formula; space group; case; method; remark; result; observed
C16H6Cl2N4; P21/c, No. 14; at 6 GPa; rVV10; -; effective mass of electrons 1.48 m₀; -
PbHgS2; I-42d; -; r²SCANh; -; computed minimum vertical band gap 2.092 eV; -
Ca3Ag3SbP2; P-6, No. 174; on the lattice of Ca3Ag3AsP2; PET-MAD-S 1.6 (machine-learned potential); without LO-TO splitting; top zone-centre optical mode 263 cm-1; -
SrMgCu2As2; P-3m1, No. 164; -; r²SCAN; doubtful: the gap is so narrow that the bands may be crossed or inverted; computed minimum vertical band gap 0.433 eV; -
La2Mg6SiGe; Amm2; -; GGA-PBEsol; -; computed electronic band gap 0.0 eV; -
CuO; P42/mmc, No. 131; +2.25% biaxial strain in the (110) plane; r²SCAN; -; "lattice parameter along the a axis 2.872 Å; unit-cell edge length c 5.251 Å; density ρ 6.111 g/cc; average nearest-neighbor distance 1.946 Å; shortest center-to-vertex distance in the Cu coordination polyhedron 1.946 Å; maximum distance from Cu to its first-shell neighbors 1.946 Å"; unstrained CuO (C2/c): density 6.4 g/cm³ (293 to 298 K)
NiPtBi3; P21/m; +1.5% uniaxial strain along [001]; GGA-PBEsol; -; "electronic density of states near the Fermi level (within about 0.2 eV) 0.494 states/eV per atom; E_strain 0.670 meV/atom; uniaxial normal stress (compression negative) 0.761 GPa"; -
ScAl6GaN8; P3m1; +1.2% uniaxial strain along [0001]; MACE-MPA-0+D3(BJ) (machine-learned potential); -; "E_strain 1.238 meV/atom; uniaxial normal stress (compression negative) 3.072 GPa"; -